First-principles data

formula, case, theory, remark, initial-state O 1s binding-energy shift (relative to its element's mean in the defect-free film) [eV], initial-state O 1s binding-energy shift (relative to the same atom without the defect) [eV]
amorphous InGaZnO4 quenched at 270 K/ps, "O atom (bonded to 2 In and 1 Ga; 2.59 Å from the defect) at interstitial H (charge -1; as a hydroxyl; nearest metals Ga at 2.4 Å, In at 2.5 Å, Zn at 2.5 Å, In at 2.8 Å and In at 2.8 Å)", r2SCAN, "not checked against measurements; a learned potential made the glass; metals trap two of the electrons, and in HSE06 such forms are almost never as stable as charge +1; includes a lasting rearrangement of the glass; without the cell's charged background, about 0.2 eV higher per unit of positive charge; with the core hole its sign may differ", 0.20, -0.27